| Compound | Space group | Method | Remark | Result |
|---|---|---|---|---|
| In4Bi3 | P21/m | r²SCAN, intrinsic part, bands filled at 300 K | - | r2SCAN spin Hall conductivity with spin polarization parallel to the spin current 184 ħ/e S/cm; spin Hall conductivity (r2SCAN) 612 ħ/e S/cm |
| Ta8WOsSb2 | P-4m2 | r²SCAN, intrinsic part, bands filled at 300 K | two meshes differ by 17 | r2SCAN spin Hall conductivity with spin polarization parallel to the spin current 4 ħ/e S/cm |
| BaAg3Au2 | P6/mmm | r²SCAN, intrinsic part, bands filled at 300 K | two meshes differ by 24 | r2SCAN spin Hall conductivity with spin polarization parallel to the spin current 30 ħ/e S/cm |
| rock-salt tantalum nitride | - | r²SCAN, intrinsic part, bands filled at 300 K | - | r2SCAN spin Hall conductivity with spin polarization parallel to the spin current 0 ħ/e S/cm; spin Hall conductivity (r2SCAN) -272 ħ/e S/cm |
| TiTa10Nb3C7 | P3m1 | r²SCAN, intrinsic part, bands filled at 300 K | two meshes differ by 37 | r2SCAN spin Hall conductivity with spin polarization parallel to the spin current 42 ħ/e S/cm |
| Sr6Bi3O | Cmc21 | r²SCAN, intrinsic part, bands filled at 300 K | - | r2SCAN spin Hall conductivity with spin polarization parallel to the spin current 35 ħ/e S/cm; spin Hall conductivity (r2SCAN) -4 ħ/e S/cm |
| TaW2 | Fmmm | r²SCAN, intrinsic part, bands filled at 300 K | - | r2SCAN spin Hall conductivity with spin polarization parallel to the spin current 162 ħ/e S/cm; spin Hall conductivity (r2SCAN) -987 ħ/e S/cm |
| Ta4CoSi | P4/mcc | r²SCAN, intrinsic part, bands filled at 300 K | - | r2SCAN spin Hall conductivity with spin polarization parallel to the spin current 252 ħ/e S/cm; spin Hall conductivity (r2SCAN) -701 ħ/e S/cm |
| Pt5Al2O4 | R-3m | r²SCAN, intrinsic part, bands filled at 300 K | - | r2SCAN spin Hall conductivity with spin polarization parallel to the spin current 656 ħ/e S/cm; spin Hall conductivity (r2SCAN) 562 ħ/e S/cm |